DFT results

At the HSE06 level, a Sr dopant on a Ba site in rhombohedral BaTiO3 (remark: this charge state isn't settled) shows a r_min(Sr–O), charge state q = +2 of 2.51 angstrom, an off-center distance of the Sr dopant, charge state +2 of 0.16 angstrom, a r_min(Sr–O), charge state q = 0 of 2.67 angstrom and an off-center distance of the Sr dopant, charge state 0 of 0.07 angstrom. According to HSE06, a Sr dopant on a Zr site in ferroelectric orthorhombic ZrO2 (remark: this charge state isn't settled) has a r_min(Sr–O), charge state q = +2 of 2.25 angstrom, an off-center distance of the Sr dopant, charge state +2 of 0.26 angstrom, a r_min(Sr–O), charge state q = +1 of 2.26 angstrom, an off-center distance of the Sr dopant, charge state +1 of 0.08 angstrom, a r_min(Sr–O), charge state q = 0 of 2.26 angstrom and an off-center distance of the Sr dopant, charge state 0 of 0.08 angstrom. At the DD-RSH-CAM level, a Sr dopant on a Hf site in baddeleyite-type HfO2 shows a r_min(Sr–O), charge state q = +2 of 2.29 angstrom, an off-center distance of the Sr dopant, charge state +2 of 0.74 angstrom, a r_min(Sr–O), charge state q = +1 of 2.24 angstrom, an off-center distance of the Sr dopant, charge state +1 of 0.24 angstrom, a r_min(Sr–O), charge state q = 0 of 2.26 angstrom and an off-center distance of the Sr dopant, charge state 0 of 0.18 angstrom. According to DD-RSH-CAM, Sr on Sn's site in α-SnO (space group P4/nmm) has a r_min(Sr–O), charge state q = 0 of 2.42 angstrom and an off-center distance of the Sr dopant, charge state 0 of 0.14 angstrom. At the r2SCAN level, a Sr dopant on an Y site in cubic Y2O3 (Wyckoff 8a site, 6-fold coordinated by O, mean neighbour distance 2.28 Å) shows a r_min(Sr–O), charge state q = 0 of 2.42 angstrom and an off-center distance of the Sr dopant, charge state 0 of 0.04 angstrom. At the r2SCAN level, a Sr dopant on a Mg site in B1 MgO shows a r_min(Sr–O), charge state q = +1 of 2.23 angstrom and an off-center distance of the Sr dopant, charge state +1 of 0.00 angstrom.